Calculations on tantalum substituting for manganese (TaMn) in CuAu-I-type PtMn (substituted fraction x = 1/16) with PBEsol+DMFT yield a largest lasting magnetic moment of any d shell in the paramagnetic regime of 3.796 μ_B and a largest instantaneous d-electron local moment of 3.918 μ_B.